Simulation summary

crystal, space group, case, expt., functional, remark, result
VCu2Ge, I4/mmm, -, -, OFR2, doubtful: it includes the strain energy of another functional's geometry, enthalpy of formation 0.09 eV per atom
Cu4CdHgBr8, "Amm2, No. 38", -, -, SCAN+rVV10, -, calculated smallest direct gap 0.529 eV
La2GeBr2, "P-3m1, No. 164", -, -, rev-vdW-DF2, -, me* 0.31 mₑ
tetragonal PdF2, -, initial structure: rutile, -, HSE12s, doubtful, calculated smallest direct gap 0.788 eV
Co2PtMn, "Pmmm, No. 47", -, -, DFT (r2SCAN), not the ground state; doubtful: it relaxed to a cell whose proportions differ from the given one's by over 8%, enthalpy of formation -0.09 eV per atom
ZrTeFI, "R3m, No. 160", "R3m-ordered, unlike-pair fraction 55%", -, rVV10, -, enthalpy of formation -1.80 eV per atom
W4S2Se5Te, "P3m1, No. 156", -, -, DFT (PBEsol), doubtful: it includes the strain energy of another functional's geometry, enthalpy of formation -0.57 eV per atom
WC, "P6_3/mmc, No. 194", -, -, BEEF-vdW, -, reflectivity R(λ = 589 nm) 56.90 %; 589 nm refractive index 3.946; imaginary refractive index (589 nm) 3.487; 193 nm refractive index 2.073; imaginary refractive index (193 nm) 1.959
FeIr6Cu, "P4/mmm, No. 123", under uniaxial strain of -3.6% in the [110] direction, -, r²SCAN+SOC, -, magnetization M 0.54 μB per atom
Ni3In, P63/mmc, at 12 GPa, "Ni3In (Ni3Sn type, P63/mmc) at ambient pressure: a = 5.32, c = 4.24 Å", DFT (r2SCAN), -, lattice constant a 5.173 angstrom; unit cell dimension c 4.113 angstrom; density 10.13 g/cm³; ⟨dNN⟩ 2.478 angstrom; smallest first-neighbour distance of nickel 2.442 angstrom; maximum first-shell Ni–neighbour separation r_max 2.732 angstrom
Ti4SnS10, "C2/m, No. 12", (001)-plane biaxial strain: +3.6%, -, HSE06+D3, -, calculated smallest direct gap 1.123 eV; E_strain 11.97 meV atom⁻¹; average of the two in-plane principal stresses (tension taken as positive) 2.647 GPa
MnCoPt6Ni, "Fmm2, No. 42", -, -, PET-OMat-S (machine-learned potential), -, softest optical mode frequency at q = 0 (negative if unstable) 93.13 cm-1
GeSeS, "P-4m2, No. 115", -, -, r²SCAN+D3(BJ), doubtful: the cell is unstable against strain in DFT, second-order elastic constant C44 12.71 GPa; Poisson's ratio (Hill) 0.271
Ge4SeSTe2, "I-4, No. 82", -, -, DFT (r2SCAN), -, atomic volume 26.7 Å³ per atom
IrAu7, "Fm-3m, No. 225", -, -, DFT (PBEsol), -, B0 195 GPa
orthorhombic BaSiO3, -, (001)-plane biaxial strain: -2.4%, -, hybrid DFT (HSE06), -, calculated smallest direct gap 6.672 eV; optical transition energy (median) 13.33 eV
MnTiF6, Fm-3m, -, -, TASK, -, magnetization M 0.62 μB per atom
Nb6Mg3Ag, "Amm2, No. 38", with the lattice vectors of Nb6AgHg3, -, vdW-DF2, -, DOS near EF (about ±0.2 eV) 0.732 states/eV per atom
GeBiSbSe4, -, sheet, -, optB88-vdW, -, E_vac − E_VBM 5.55 eV
HfTiZr4Si4, "P4/m, No. 83", "+2% equibiaxial strain in (001), other strain components zero", -, MGGAC, -, DOS near EF (about ±0.2 eV) 0.752 states/eV per atom
Nb2Sn3S3Se7, "P3m1, No. 156", -, -, r²SCAN+rVV10, -, atomic volume 23.7 Å³ per atom
Ag3Au5Al6, Amm2, at 10 GPa, -, SevenNet-l3i5 (machine-learned potential), -, atomic volume 15.6 Å³ per atom
CdHg4S2Se3, "Imm2, No. 44", -, -, DFT (r2SCAN), -, enthalpy of formation -0.35 eV per atom
Y2SnTe4, P1, Cm order, -, PBE0, doubtful: it includes the strain energy of another functional's geometry, energy difference ΔE with respect to the C2/m ordered configuration 2.714 meV atom⁻¹